Computed values

formula	system	method	remark	ΔEB(In 3d) with respect to the pristine-film In average [eV]
a-InGaZnO4 (cooling rate 3 K/ps)	In atom (with a share of the trapped electrons; neighbours O at 2.09, 2.18, 2.23 and 2.28 Å; nearest metal Zn at 2.81 Å; 1.86 Å from the defect) at an O vacancy (charge 0; the missing O was bonded to 2 In and 1 Zn; nearest metals Zn at 1.6 Å, In at 1.9 Å, In at 1.9 Å, Ga at 3.3 Å and Zn at 3.6 Å)	LAK ΔSCF on r2SCAN geometries	not checked against measurements; a learned potential made the glass	-0.06